[DFT-r2SCAN] (201)-oriented AgSbTe surface [Pnma, no. 62]: WF = 4.50 eV